DFT results

LAK on r2SCAN geometries predicts that a Zn atom (bonded to 4 O at 1.91 to 2.06 Å) in amorphous InGaZnO$_4$ generated with a cooling rate of 270 K/ps (no defects, quench #8) (remark: such values missed their lab check; a learned potential made the glass) has a C_Q (e²qQ/h) of ⁶⁷Zn of -23.2 MHz.
harmonic transition-state theory on rev-vdW-DF2 gives the reaction SiH3Cl* → SiH3* + Cl* on Si-terminated hexagonal MoSi2(10-11) (remark: this method missed its lab check on barriers; the saddle is mainly another motion than the bond's breaking; further bonds break past the saddle) a log10(k$_f$/s⁻¹) at 200 °C of 9.6, a log10(k$_f$/s⁻¹) at 300 °C of 10.0, a log10(k$_f$/s⁻¹) at 400 °C of 10.2, a log10 k$_b$ (s⁻¹ per site, unit coverages) at 300 °C of 2.5 and a reactive sticking coefficient at 300 °C (log10) of -2.2.
transition-state theory on rev-vdW-DF2//r2SCAN+rVV10 gives HfCl4 adsorbed on a full inhibitor layer of 1,2-ethanedithiol (bound by ethanedithiol → C2H4* + 2 S* + H2; 2.0 per nm²) on pristine W(110) (lateral cell area: 1.48 nm²) (remark: not checked against measurements; the inhibitors move aside, over an unknown barrier; with estimated vibrations) an Arrhenius activation energy for molecular desorption (250 °C) of 0.86 eV, a log10 k$_{des}$ (k$_{des}$ in s⁻¹) for desorption of the intact molecule at 150 °C of 8.1, a log10 k$_{des}$ (k$_{des}$ in s⁻¹) for desorption of the intact molecule at 250 °C of 10.0 and a log10 k$_{des}$ (k$_{des}$ in s⁻¹) for desorption of the intact molecule at 350 °C of 11.4.
RPBE gives substitutional Co on the Cu sublattice at the (211) twin boundary in θ-CuAl$_2$ (one impurity atom per 0.74 nm²) (remark: not checked against measurements) a ΔE$_{seg}$ for the lowest-energy segregation site, bulk CuAl$_2$ substitutional reference (negative = attractive) of -0.28 eV.
DFT (r2SCAN) predicts that an H atom (neighbours In at 2.05 Å (which has 6 O), In at 2.19 Å (5 O); nearest O at 1.81 and 2.40 Å) at an O vacancy holding two H (charge +1; as two H on metals; the missing O was bonded to 1 In and 2 Ga; nearest metals Ga at 1.8 Å, In at 2.4 Å, In at 3.1 Å, Ga at 3.3 Å and Ga at 3.4 Å) in amorphous In-Ga-O with In:Ga = 1:2 (remark: a learned potential made the glass; this form is never the stable one in HSE06) has a s-orbital spin population in the atom's PAW sphere of 0.204 electrons.
ωB97X-D3(BJ) gives gaseous WBr3⁻ (quintet, anion of: tungsten tribromide) a shortest distance from the central tungsten atom to a ligand bromine atom of 2.496 Å, a longest W–Br distance from the central atom to a ligand of 2.507 Å, a Br-W-Br bond angle (min.) of 94 ° and a θ$_{max}$(Br–W–Br) of 133 °.
harmonic transition-state theory on RPBE//rev-vdW-DF2 gives the reaction Ru(cymene)(tmm)* + O* → Ru(cyclo[C(CH(CH3)2)CHCHC(CH2)CHCH])(tmm)* + OH* on Ru(0001) (cymene: p-cymene, tmm: trimethylenemethane) a base-10 logarithm of the per-site forward rate constant in s⁻¹ at 200 °C and unit coverages of -1.7, a base-10 logarithm of the per-site forward rate constant in s⁻¹ at 300 °C and unit coverages of 0.9, a base-10 logarithm of the per-site forward rate constant in s⁻¹ at 400 °C and unit coverages of 2.6 and a log10 k$_b$ (s⁻¹ per site, unit coverages) at 300 °C of -14.2.
transition-state theory on HSE06-D3(BJ)//r2SCAN+rVV10 gives the reaction O-H* + HfCp(NMe2)3 → O-Hf(C5H5)(NMe2)2* + HNMe2 (HfCp(NMe2)3 = (cyclopentadienyl)tris(dimethylamido)hafnium) at a full inhibitor layer of butanoic acid (bound by nPrCOOH + OH* → C4H7O2* + H2O; 3.4 per nm²) on amorphous SiO$_2$ surface with an OH density of 4.1 nm⁻² (in-plane cell area 1.45 nm², pressure of the gas 10 Pa) (remark: not checked against measurements; from a constrained structure, not a true saddle; one patch of a glass that a learned potential made; the slab has a lower form; with estimated vibrations) an E$_a$(from adsorbed state, 250 °C) in the Arrhenius rate law of 1.44 eV, a log10[k(250 °C)/s⁻¹] for the adsorbed precursor state reacting of -3.6 and a log10 of the probability of reaction per gas-surface collision at 250 °C of -15.2.
ωB97M-V//ωB97X-D3(BJ) predicts that the gas-phase dissociative electron attachment e⁻ + CoCl(CO)2 → Co(CO)2⁻ + Cl (remark: not checked against measurements; a ground state's spin is unsure; spin-contaminated) has a thermodynamic threshold energy at 0 K of 3.27 eV.
r2SCAN+rVV10 gives Co:HfO$_2$ in the non-polar Pbcn phase, with Co on 3.12% of cation sites and compensating V_O on 1.56% of O sites (cell and ions relaxed to zero stress, single Hf$_{31}$CoO$_{63}$ SQS cell) an effective coordination number (ECN) of Co of 4.9, an average bond length of Co of 2.041 Å, an effective coordination number (ECN) of Hf of 5.8, an average bond length of Hf of 2.077 Å, an effective coordination number (ECN) of O of 2.9 and an average bond length of O of 2.077 Å.
HSE06 ΔSCF predicts that a Si atom (bonded to 4 O at 1.61 to 1.63 Å; 1.4 Å into the amorphous SiO2 from the interface) in a stack of model structure 2 for the SiO$_2$-on-Si(111) system (remark: atoms' shifts narrowly missed their lab check; one small model of the interface; the frozen core made Si's shifts 12% too large in test molecules; includes this model's interface dipole) has a ΔE$_B$(Si 2p) referenced to the average line position inside the silicon of 3.47 eV.
one-shot HSE06 on r2SCAN+rVV10 orbitals and geometries gives a freestanding (110)-oriented monoclinic HfO$_2$ (P21/c) thin film with a thickness of 8 cation layers (with 1 × (2 N in place of 3 O) per side per cell, in-plane cell area 38 Å²) (remark: not checked against measurements; the k-mesh can miss a band edge) an ionization energy averaged over both surfaces of 6.09 eV, an average electron affinity (EA) of the top and bottom surfaces of 1.56 eV and a theoretical band gap E$_g$ (counting any surface states) of 4.5 eV.
hybrid DFT (HSE06) gives interstitial Cl in amorphous In-Zn oxide (In:Zn = 1:1) (at a site where it rests at charge -1 as a chloride ion, with Cl bonded to Zn at 2.56 Å, In at 2.62 Å, In at 2.80 Å, Fermi level at the conduction band minimum, against ½Cl2) (remark: a learned potential made the glass; not checked against measurements; one site in one model; includes a lasting rearrangement of the glass) a formation energy in charge state -1 of -0.18 eV.
r2SCAN-D4//ωB97X-D3(BJ) predicts that the reaction HNO$_3$(g) + e⁻ → NO$_2$⁺(g) + OH(g) + 2e⁻ (parent molecule: nitric acid) has a thermodynamic threshold energy at 0 K of 11.67 eV.
PBE0-D3(BJ) gives the gas-phase reaction SiMe3(NHEt) → SiMe3 + NHEt (remark: not checked against measurements) a bond dissociation energy at 298 K (as an enthalpy) of 402.6 kJ mol⁻¹ and an entropy change of the reaction at 298 K and 1 bar of 175 J/(mol K).
optB88-vdW//rev-vdW-DF2 gives deposition of solid Mo from gaseous Mo(CH$_2$CHCH$_2$)$_4$ and O$_2$ by Mo(CH$_2$CHCH$_2$)$_4$ + 6 O$_2$ → Mo + 12 CO + 10 H$_2$, with all other species gaseous (remark: this method missed its lab check, putting depositions too far uphill) a reaction energy (electronic) of -10.28 eV, a thermodynamic driving force as ΔG of reaction at 200 °C, each gas at 1 bar of -23.01 eV, a thermodynamic driving force as ΔG of reaction at 300 °C, each gas at 1 bar of -25.17 eV and a thermodynamic driving force as ΔG of reaction at 400 °C, each gas at 1 bar of -27.34 eV.
TASK on r2SCAN geometries predicts that the P6₃mc phase of GaN with 2.08% of its gallium atoms replaced by cadmium (9.2×10²⁰ cm⁻³) (periodic charge-neutral doping, pristine r2SCAN lattice constants, SOC not included) (remark: not checked against measurements) has a Fermi level position below the VBM in a rigid-band model of the undoped host with the same number of holes of 0.136 eV and a rigid-band density of states at the Fermi level of the undoped host at the same hole concentration of 1.1e+22 per eV per cm³.
rev-vdW-DF2 on r2SCAN+rVV10 geometries predicts that one CO2 molecule in phosphosilicate glass with one P to eight Si (modelled as Si32P4O74) (remark: not checked against measurements; the glass is a bond-switching model) has a solution energy at the most stable site (relative to the free gas, negative if bound, median of 5 cells) of -0.36 eV.
ωB97X-D3(BJ) predicts that gaseous SOBr⁻ (triplet, anion of: bromooxosulfur) (remark: a ground state's spin is unsure) has a ZPE of 0.087 eV.
rev-vdW-DF2 predicts that CaF2-type nickel disilicide has a Δ$_f$H at T = 298 K within the harmonic approximation of -0.325 eV per atom.
DD-RSH-CAM predicts that K$_{i}$ in zircon-type ZrSiO$_4$ (remark: a lower state may be missing; the carriers may be the host's own; this method missed its lab check on levels) has a zero-phonon line energy E$_{ZPL}$ for capture of a hole by the defect with charge 0 of 6.31 eV, an E$_{rel}$ (h⁺ capture at q = 0) of 0.82 eV, a mean phonon energy of the q → q + 1 hole-capture transition with q = 0 of 92 meV, a lower bound on the HR factor for hole capture at charge 0 of 8.9, a classical hole capture barrier from the configuration coordinate diagram (initial charge 0) of 9.24 eV and an E$_{em}$ (radiative h⁺ capture, initial charge 0) of 5.49 eV.
binary-encounter-Bethe (BEB) theory on Hartree-Fock orbitals with an ωB97M-V threshold gives gaseous B(GeH3)Cl2 (name: dichloro(germyl)borane) (remark: not checked against measurements) a total electron-impact ionization cross section at 100 eV of 11.5 Å², a total electron-impact ionization cross section at 200 eV of 8.74 Å², a total electron-impact ionization cross section at 500 eV of 4.95 Å² and a total electron-impact ionization cross section at 1000 eV of 2.96 Å².
HSE06 ΔSCF on r2SCAN+rVV10 geometries predicts that a C atom (bonded to 3 H and Al; one of 2 alike) of gaseous fluorodimethylaluminium (AlMe2F) (free molecule) (remark: its lab check passed, but lacked some of these elements) has a C 1s BE (vs. E$_{vac}$, one-point calibration to experiment) of 289.98 eV and a C 1s binding energy shift relative to C bonded to 4 H in gas-phase CH$_4$ of -0.86 eV.
a collision-limit estimate on CCSD(T)//PBE0-D3(BJ) predicts that the gas-phase reaction [LiF]2 → 2 LiF (remark: not checked against measurements) has a log10 of the upper-bound first-order rate constant (s⁻¹) in the high-pressure limit at 200 °C of -11.0, a log10 of the upper-bound first-order rate constant (s⁻¹) in the high-pressure limit at 300 °C of -6.2 and a log10 of the upper-bound first-order rate constant (s⁻¹) in the high-pressure limit at 400 °C of -2.8.
DFT (PBEsol) gives an adsorbed palladium cluster of 6 atoms on the clean Ti-terminated TiN(111) surface (energetically best mounded or standing shape) (remark: the slab's magnetism may be an artefact) a shortest intracluster Pd–Pd distance of 2.62 Å, a minimum distance to surface Ti atoms of 2.49 Å, a net Bader charge of the cluster of -3.99 e, a μ$_{spin}$(cluster), Hirshfeld of 0.0 μ_B and a cluster–support adhesion energy, E$_{adh}$ (gas-phase cluster fixed in the adsorbed geometry as reference, positive for binding) of 18.58 eV.
r2SCAN+rVV10 predicts that ML NbOCl$_2$ (structure type: NbOI$_2$) (at +2% biaxial strain, uniform polarization reversal at fixed lattice, s is the path length over all atoms) (remark: not checked against measurements) has a polar displacement of the metals along the metal-oxygen chain axis at s = 0.06 Å of 0.17 Å, a polar displacement of the metals along the metal-oxygen chain axis at s = 0.13 Å of 0.14 Å, a polar displacement of the metals along the metal-oxygen chain axis at s = 0.2 Å of 0.09 Å, a polar displacement of the metals along the metal-oxygen chain axis at s = 0.3 Å of 0.03 Å and a polar displacement of the metals along the metal-oxygen chain axis at s = 0.39 Å of 0.00 Å.
ωB97M-V/SMD//B3LYP-D4 with 12 explicit outer waters plus a DLPNO-CCSD(T) correction found without them predicts that the formation of [SbF$_2$(OH)(H$_2$O)$_2$] from [SbF(OH)$_2$(H$_2$O)] and HF in aqueous solution (remark: not checked against measurements, and ωB97M-V/SMD's mean absolute error on binding constants is 1.8 log units; a structure keeps a stray imaginary mode) has a log10 equilibrium constant (25 °C) of 2.4.
r2SCAN+rVV10//PBE0-D3(BJ) predicts that the gas-phase reaction Cu(acac)2 → Cu(CH3C(O)CHCO)(acac) + CH3 (acac: acetylacetonate) (remark: not checked against measurements) has a ΔH_298K of reaction of 294.2 kJ mol⁻¹.
hybrid DFT (HSE06) predicts that wurtzite GaN with Be on 8.33% of the cation sites and O on 8.33% of the anion sites (stress-free, one quasi-random Ga44Be4N44O4 cell) (remark: not checked against measurements) has a piezoelectrically stiffened longitudinal sound velocity along the c axis of 8.21 km s⁻¹.
r2SCAN+rVV10 gives the band of the O-H stretch of OH bonded to two Al (5 modes per cell) at the reacting site after the step O-H* + HfI4 → O-HfI3* + HI on hydroxylated α-Al2O3(0001), with 15.3 bridging OH per nm² (1.4 nm² cell) (remark: such values missed their lab check in r2SCAN+rVV10; the product may have lower forms) a harmonic frequency ω of the band's lowest-frequency mode of 3741 cm-1, a max. harmonic freq. in the band of 3799 cm-1, a harmonic wavenumber ν̃ probed by a surface-normal electric field of 3767 cm-1 and an IR frequency in the harmonic approximation, with the E-field along the surface of 3754 cm-1.
DFT (PBEsol) predicts that tetragonal (P42/nmc) Hf0.5Zr0.5O2 with Ti on 6.25% of the cation sites (clamped to the polar phase's (111) plane at +1% biaxial strain, in its own lowest orientation, one quasi-random Hf15Zr15Ti2O64 cell) (remark: the same calculation in r2SCAN+rVV10 missed its lab check; the tetragonal cell is distorted, and is tetragonal only on average) has an average low-frequency dielectric constant at constant strain of 56.6, a static ε^S$_{33}$ in the film frame, fourfold axis at ~55° to the film normal of 57.0, a minimum principal value of the static relative permittivity tensor at fixed strain of 20.4, a middle principal static relative permittivity at fixed strain of 63.2 and a largest principal low-frequency dielectric constant, clamped (fixed strain) of 86.1.
hybrid DFT (HSE06) predicts that H_i near the SiO$_2$/Al$_{0.25}$Ga$_{0.75}$N interfaces (polar faces of Al$_{0.25}$Ga$_{0.75}$N) (4.8 Å into the Al0.25Ga0.75N from interface 2, the N face, (000-1), of Al0.25Ga0.75N against SiO2, bonded to 1 N at charge +1, bonded to 2 Al + 1 Ga at charge -1) (remark: one site in one model; one charge is only metastable; this method missed its lab check) has a (+1/0) charge transition level above the VBM of Al$_{0.25}$Ga$_{0.75}$N of 4.01 eV, a distance below the Al$_{0.25}$Ga$_{0.75}$N CBM of the Fermi level at which charge states +1 and 0 have equal formation energy of -0.29 eV, a thermodynamic transition level ε(+1/0) relative to the valence band maximum of amorphous SiO$_2$ of 4.95 eV and an E$_{CBM}$(a-SiO$_2$) − ε(+1/0) of 2.52 eV.